Calculated properties

GGA-PBEsol gives the (110) surface of LiCdPtSn (space group F-43m) (6.9 Å film) (remark: doubtful) an average DOS within approximately ±0.2 eV of the Fermi level of 0.371 states/eV per atom.